DFT results

According to PET-OMat-S (machine-learned potential), Ti2VAlC2 (P63mc) has a lowest optical phonon at the zone centre (negative if imaginary) of 75.05 cm⁻¹.

According to DFT-PBEsol, ordered HgS0.75Te0.25 (P-4m2) has a lowest optical phonon at the zone centre (negative if imaginary) of 14.01 cm⁻¹, a mean lattice thermal conductivity at 300 K of 0.573 W/(m K), a lattice thermal conductivity across the c axis at 300 K of 0.620 W/(m K) and a mean lattice thermal conductivity at 300 K with a single isotope of each element of 0.575 W/(m K).

According to rVV10, ZnSc2GeO6 (P-3m1) has a lowest optical phonon at the zone centre (negative if imaginary) of 53.24 cm⁻¹.

According to DFT-r2SCAN, molybdenum tribromide (R-3c) (remark: not the ground state) has a lowest optical phonon at the zone centre (negative if imaginary) of 65.55 cm⁻¹.

At the SevenNet-l3i5 (machine-learned potential) level, VNi (P21/m) (uniaxially strained by -1.6% along [010]) shows a lowest optical phonon at the zone centre (negative if imaginary) of 102.4 cm⁻¹.

At the PET-OMat-S (machine-learned potential) level, Pb2CdSnS4 (R-3m) (using the Pb2CdSnSe4 cell parameters) shows a lowest optical phonon at the zone centre (negative if imaginary) of -88.48 cm⁻¹.

At the DFT-PBEsol level, TiWSi (P4/nmm) (using the TiVSi cell parameters) shows a lowest optical phonon at the zone centre (negative if imaginary) of 162.7 cm⁻¹.

According to DFT-HSE06, MoSiGe (P3212) (pressurized to 9 GPa) has a lowest optical phonon at the zone centre (negative if imaginary) of 163.6 cm⁻¹.